First-principles data

Within DFT-r2SCAN, the (111) face of Ti$_6$CSb$_2$ (No. 225) (t$_{film}$ = 14.3 Å) is found to have an electron work function of 4.0 eV.

The (001) face of NaNdO$_2$ (No. 141) (t$_{film}$ = 5.3 Å) was studied in CHGNet 0.3.0 (machine-learned potential), where its specific surface energy equals 0.5 J/m2.

Within DFT-HSE06, a neutral N interstitial (N$_\text{i}$) in SrMg$_8$Zn$_4$ (No. 139) (52 atoms per supercell) is found to have a DOS within ~0.4 eV of E$_F$ of 0.332 states/eV per atom.

A neutral Ba vacancy in Ba2Au4Ga3Sn (P-4m2) (30-atom cell, from the pure elements) was studied in r2SCAN+SOC (remark: doubtful: it includes the strain energy of another functional's geometry), where its formation energy E$_f$ equals 3.5 eV.

A (10-10) film of Ba5Ca (about 13 Å thick ({11-20} on the underlying hexagonal axes), with La for the outermost Ba) was studied in DFT-PBEsol, where its electron work function equals 2.9 eV.

Within BEEF-vdW, a neutral Bi vacancy (V$_\text{Bi}$) in TmBi$_2$O$_4$Cl (No. 123) (32 atoms per supercell) is found to have a DOS within ~0.4 eV of E$_F$ of 0.647 states/eV per atom, a spin polarization ratio near the Fermi energy of -61.82 %, a total spin magnetic moment of the cell of 10.86 Bohr magnetons and a largest on-site spin moment of 1.912 Bohr magnetons.

Within DFT-HSE06, a Br atom occupying an I lattice site (Br$_\text{I}$) in AgHgSI (No. 19) (site fraction 1/8) is found to have a substitution energy of -0.2 eV.

The (010) face of β-silver gallium oxide (t$_{film}$ = 10.6 Å) was studied in DFT-HSE06, where its ionization potential equals 6.8 eV.